Computed values

mBJ run on ScAlO3 perovskite, Hf substitutional on Sc, doped with 25% hafnium (remark: doubtful) finished: total spin moment per cell = 1 μB
rev-vdW-DF2 run on MoWS4 (space group P-6m2), neutral Mo interstitial, under -1% of biaxial strain in the (0001) plane, 24-atom cell (remark: doubtful) finished: total spin moment per cell = 0.343 μB, largest local spin magnetic moment μ_spin = 0.169 μB
DFT (PBE) run on LiPF6 (space group R-3, #148), neutral Li interstitial, +3% biaxial strain in the (0001) plane of the ordered structure, 32-atom supercell finished: total spin moment per cell = 1 μB, largest local spin magnetic moment μ_spin = 0.361 μB
hybrid DFT (HSE06) run on WVS3Se (space group P3m1, #156), neutral Se monovacancy, supercell size: 24 atoms finished: total spin moment per cell = 4.124 μB, largest local spin magnetic moment μ_spin = 1.045 μB
HSEsol run on MoVS4 (space group P-6m2, #187), neutral S monovacancy (next to 3 Mo), supercell size: 24 atoms finished: total spin moment per cell = 3.964 μB, largest local spin magnetic moment μ_spin = 0.968 μB
PBE+D3(BJ) run on TaMo2ReS8 (space group Pmm2, #25), neutral Mo interstitial, supercell size: 24 atoms (remark: doubtful) finished: total spin moment per cell = 0.320 μB, largest local spin magnetic moment μ_spin = 0.100 μB
rSCAN run on AlN, neutral H interstitial, supercell size: 36 atoms finished: total spin moment per cell = 1 μB, largest local spin magnetic moment μ_spin = 0.300 μB
DFT (PBE) run on CaCN2 (space group R-3m, #166), B substitutional on C, site fraction 1/8 finished: total spin moment per cell = 0.933 μB, largest local spin magnetic moment μ_spin = 0.211 μB
HSEsol run on Pb2SnI6 (space group P-3m1, #164), Se substitutional on I (site 1 of 3), site fraction 1/24 finished: total spin moment per cell = 1 μB, largest local spin magnetic moment μ_spin = 0.286 μB
PBE+D3 run on Si5GeN8 (space group Pm), C substituting for N (site 1 of 8), 1 in 16 finished: total spin moment per cell = 1 μB, largest local spin magnetic moment μ_spin = 0.552 μB
mBJ run on GeSnO4 (space group Cmmm), neutral Ge vacancy, 24-atom cell finished: total spin moment per cell = 4 μB, largest local spin magnetic moment μ_spin = 0.639 μB
AM05 run on MgO, neutral Mg monovacancy, supercell size: 32 atoms (remark: doubtful: the moment doesn't fit the electron count, so bands are partly filled on this k-mesh) finished: total spin moment per cell = 1.841 μB, largest local spin magnetic moment μ_spin = 0.179 μB